DFT results

According to r2SCAN with HSE06 band edges, a Ca antisite on the Ba site in Ba₂Ca(BO₃)₂ [C2/m] has a 300 K emission peak width (FWHM) for capture of a CBM electron by the +1 charge state of 0.77 eV.

At the HSE06 level, C replacing N in β-silicon nitride [P6₃/m] (on the 2c lattice site with fractional coordinates 1/3, 2/3, 0.25) shows a 300 K emission peak width (FWHM) for capture of a CBM electron by the 0 charge state of 0.71 eV.

According to r2SCAN with HSE06 band edges, Zr on Y's site in Y6WO12 [R-3] (remark: further charges may be stable) has a photoluminescence linewidth at room temperature for recombination of a valence-band hole with the defect in charge state 0 of 0.67 eV.

According to r2SCAN with HSE06 band edges, Be replacing B in Ca₃B₂N₄ [Pnnm] (Wyckoff position 8h (0.24, 0.0, 0.26)) (remark: further charges may be stable) has a 300 K emission peak width (FWHM) for capture of a CBM electron by the 0 charge state of 0.54 eV.

At the r2SCAN with HSE06 band edges level, C on N's site in TaON [C2/m] (site 4i at 0.26 0 0.15) (remark: further charges may be stable) shows a 300 K emission peak width (FWHM) for capture of a CBM electron by the 0 charge state of 0.51 eV.

At the r2SCAN with HSE06 band edges level, Li on Ca's site in CaGe2O5 [Pbam] (remark: further charges may be stable) shows a 300 K emission peak width (FWHM) for capture of a CBM electron by the 0 charge state of 0.71 eV.

According to r2SCAN with HSE06 band edges, a Se antisite on the Zn site in ordered ZnSe₀.₇₅S₀.₂₅ [R3m] (Wyckoff site 3a, x = 0, y = 0, z = 0) (remark: further charges may be stable) has a photoluminescence linewidth at room temperature for recombination of a valence-band hole with the defect in charge state -2 of 0.45 eV.

According to r2SCAN+rVV10 with HSE06 band edges, a Te self-interstitial in ordered CdTe₀.₇₅Se₀.₂₅ [Pmm2] has a 300 K emission peak width (FWHM) for capture of a CBM electron by the +1 charge state of 0.27 eV.